When Zn$_{2}$SnO$_{4}$ (P$_{4122}$) with 3.12% Cl substitution for O (1.5×10²¹ cm⁻³) (neutral dopants in a periodic supercell, site with 3 Zn and 1 Sn neighbours, lattice fixed at the undoped host's r2SCAN values, site symmetry 1, without spin-orbit coupling) is calculated with LAK on r2SCAN geometries (remark: the same calculation in HSE06 missed its lab check), the theoretical bandgap shift upon doping, measured between the host-like band edges is 0.060 eV.
We ran HSE06 + transition-state theory with a kT/h prefactor on O vacancy near the amorphous La$_{2}$O$_{3}$/amorphous SiO$_{2}$ interface (1.2 Å into the amorphous SiO2 from interface 1, total charge +1, reaction: Si-H-Si → Si-Si + H on a nearby anion) (remark: one path at one site in one model; the products have a lower arrangement; not checked against measurements) and found that its base-10 logarithm of the reverse rate constant (s⁻¹) including zero-point energy at 125 °C is -9.5 and its base-10 logarithm of the reverse rate constant (s⁻¹) including zero-point energy at 400 °C is -0.1.
We ran ωB97X-D3(BJ) on gaseous TeCl(OtBu) (name: (tert-butoxo)chlorotellurium) and found that its interatomic distance d(Te-Cl) is 2.329 angstrom, its interatomic distance d(Te-O) is 1.924 angstrom and its Cl-Te-O bond angle is 99 degrees.
When the sublimation 1/2 In2(C12H27O4Si)2(Me)4(s) → InC14H33O4Si(g) (C12H27O4Si has SMILES CC(C)(C)O[Si]([O-])(OC(C)(C)C)OC(C)(C)C) (molecular crystal, space group Pnn2, 2 formula units per primitive cell, hypothetical packing copied from the Al analogue) is calculated with r2SCAN+rVV10//rev-vdW-DF2 (remark: the same calculation in rev-vdW-DF2 missed its lab check on differences between like compounds; the real compound may be bridged, and far less volatile), the electronic sublimation energy (no vibrational corrections) is 171.7 kJ/mol and the estimated sublimation enthalpy ΔH$_{sub}$ at 298 K (static ΔE$_{sub}$ − 2RT) is 166.8 kJ/mol.
We ran PBEsol + defect scattering theory on the Ta$_\text{i}$–Vac$_\text{Co}$ complex in CoSi$_{2}$ (Fm$\bar{3}$m, #225) (in a hole beside the vacant site) (remark: not checked against measurements; probably only metastable against splitting into two defects) and found that its dρ_0/dc (c → 0) is 18.6 μΩ cm per at.%.
We ran r2SCAN+rVV10 on the etch step (*Si)2(*SiF)GeF + HF(g) → (*Si)2GeF2 + *SiHF (HF breaking the Ge-Si dimer bond; Ge in place of the reacting Si atom) on mono-F-terminated Si(100)-(2×1) (one F bonded to each dimer atom) (periodic surface cell, 1.18 nm² in area) (remark: not checked against measurements) and found that its binding energy of the reactant on the surface before reaction (negative if bound) is -0.58 eV.
We ran PBEsol on diffusion of the pair of substitutional S and a vacancy on Si sites along the (011) twin boundary in MnP-type NiSi (remark: not checked against measurements) and found that its segregation energy relative to the same defect in bulk NiSi (negative = favourable) is -0.30 eV.
When the gas-phase ion-pair formation e⁻ + ZnMe(SiCl3) → Zn(SiCl3)⁺ + CH3⁻ + e⁻ is calculated with CCSD(T)//ωB97X-D3(BJ) (remark: not checked against measurements), the thermochemical onset at 0 K is 10.32 eV.
When the band of the antisymmetric C-H stretch of CH3 bonded to N (the higher in wavenumber of 2 such; one mode per cell) at the reacting site after the step O-HfCl3* + MeNH2 → O-HfCl2(NHMe)* + HCl (earlier: HfCl4 binds at O-H and loses Cl as HCl) on (101) surface of α-cristobalite SiO$_{2}$ with 4.9 Q³ silanols/nm² (computational cell 1.6 nm² in area) is calculated with PBEsol (remark: not checked against measurements; another conformer than in r2SCAN+rVV10; the product may have lower forms), the infrared band strength per cell for out-of-plane polarisation is 4.4 km/mol.
We ran rev-vdW-DF2 on the decomposition of surface-bound IrF$_{6}$ to surface-bound IrF$_{5}$ and F on Ir(211) with 3.7 coadsorbed B atoms per nm² (slab area 1.09 × 10⁻¹⁴ cm² per cell) (remark: this method missed its lab check on clean surfaces' barriers; further bonds break past the saddle) and found that its forward activation barrier from the adsorbed reactant is 0.11 eV and its transition-state level on the energy profile, with the gas-phase reactant as zero is -4.12 eV.
When a Zn atom (bonded to 4 O; 3.89 Å from the defect) at an O vacancy holding one H (charge -1; as H on metal; the missing O was bonded to 4 Zn; nearest metals Zn at 1.7 Å, Zn at 1.8 Å, Zn at 2.3 Å, Zn at 3.2 Å and Zn at 3.4 Å) in indium zinc oxide (amorphous, 1 In per 2 Zn) is calculated with r2SCAN (remark: not checked against measurements; a learned potential made the glass; it may ionize in a larger cell; metals trap two of the electrons, and in HSE06 such forms are almost never as stable as charge +1; includes a lasting rearrangement of the glass; without the cell's charged background, about 0.2 eV higher per unit of positive charge; with the core hole its sign may differ), the ΔE$_{B}$(Zn 1s, initial state) with respect to the pristine-film Zn average is 0.11 eV and the Zn 1s binding energy shift in the initial-state approximation, relative to the same atom without the defect is 0.15 eV.
We ran optB88-vdW//rev-vdW-DF2 on C$_{2}$H$_{5}$* → C$_{2}$H$_{4}$* + H* on the Si/Ti-terminated C54-TiSi$_{2}$(131) surface (lattice parameters a < b < c) (remark: not checked against measurements) and found that its ΔE$_{r}$ (each adsorbed species calculated separately) is 0.18 eV.
When gaseous AlH2I (name: dihydridoiodoaluminium) is calculated with binary-encounter-Bethe (BEB) theory on G0W0 levels//ωB97X-D3(BJ) (remark: not checked against measurements), the peak position of the electron-impact ionization cross section is 52 eV.
We ran HSE06 on r2SCAN geometries on an O atom (bonded to 2 Ga and 1 Zn at 1.83 to 1.88 Å) in amorphous 1:4:1 indium-gallium-zinc oxide (defect-free quenched configuration #4) (remark: such values missed their lab check; a learned potential made the glass) and found that its electric quadrupole coupling constant C_Q of the O-17 nucleus is 5.07 MHz.
We ran r2SCAN+rVV10 on Si-alloyed polar Pca2₁ Hf$_{0.75}$Zr$_{0.25}$O$_{2}$ with Si on 3.12% of cation sites (σ = 0, one Hf$_{23}$Zr$_{8}$SiO$_{64}$ SQS supercell, coherent polarization reversal with polar/spacer layer exchange) (remark: this method missed its lab check; another path to the same state is lower; real films switch at far lower fields) and found that its intrinsic switching field from the maximum slope of the energy path, forward is 13.4 MV/cm and its intrinsic coercive field for backward switching, from the steepest slope of the energy path is 13.5 MV/cm.
When a surface O atom (bonded to H and Al, and to Ga of the adsorbate; donating 2 H bonds to O; 0.2 Å above the adsorbate-free surface's top heavy atom) beside intact adsorbed GaBr3 on hydroxylated α-Al$_{2}$O$_{3}$(0001) surface with 15.3 bridging OH groups per nm² (surface concentration Γ = 0.73 nm⁻²) is calculated with r2SCAN+rVV10, the d(O–H) is 0.99 angstrom, the d(O–Al) is 1.94 angstrom, the O–Ga(ads) bond length is 1.92 angstrom and the minimum hydrogen–acceptor distance in hydrogen bonds donated to oxygen is 1.94 angstrom.